First-principles data

chalcostibite CuSbS2
functional: r²SCAN+D4
electron effective mass for density of states calculations: 2.56 m0
smallest vertical gap to the next band up among states near the conduction band edge: 0.00 eV
electron effective mass in the lightest direction: 0.40 m0
effective electron mass m_n* in the direction of largest mass: 1.13 m0
vertical energy gap from the conduction band edge to the next band up: 0.00 eV
hole DOS mass: 3.18 m0